Calculated properties

Compound & Space group & Case & Functional & Volume per atom [Å³ per atom] \\
\hline
Sn4 V1 & No. 121 & uniaxial strain ε = -1% along [100] & PET-OMat-S (machine-learned potential) & 25 \\
Ca1 Ir1 Rh3 Sr1 & No. 160 & (11-20) plane strained biaxially by +2% & PET-MAD-S 1.6 (machine-learned potential) & 19 \\